DFT results

Q: What does r2SCAN+rVV10 give for initially clean Ge(100)-p(2×2) with buckled dimers after adsorption of 6.3 Cl atoms per nm² (1.28 nm² cell) (remark: from a provisional projection)?
A: The mean ICOHP of the intact back bonds to Ge before the modification (surface Ge bonded to 1 Cl of the added atoms) is -4.86 eV and the mean ICOHP of the intact back bonds to Ge after the modification (surface Ge bonded to 1 Cl of the added atoms) is -4.99 eV.